Calculated properties

Formula & Space group & System & Functional & Result \\
\hline
anosovite-type tritantalum pentanitride & - & -1% (001) biaxial strain & GGA-PBEsol & calculated smallest direct gap 1.408 eV \\
orthorhombic Lu1 O7 Sc1 Zr2 & Imma, no. 74 & - & GGA-PBEsol & density 6.342 g/cm³; mean distance to the nearest neighbour 2.100 Å; lattice constant a 7.227 Å; lattice constant b 7.269 Å; lattice constant c 10.26 Å; mean distance from the Sc site to its 8 nearest neighbours 2.339 Å \\
cubic As1 Ni1 Sc1 & F$\bar{4}$3m, no. 216 & - & GW (G₀W₀@PBE) & calculated band gap 0.96 eV \\
cubic Ca3 S4 V1 & Pm$\bar{3}$m, no. 221 & - & GGA-PBEsol & longitudinal speed of sound in a polycrystal 6.513 km/s; transverse speed of sound in a polycrystal 3.890 km/s; elastic Debye temperature 468.9 K \\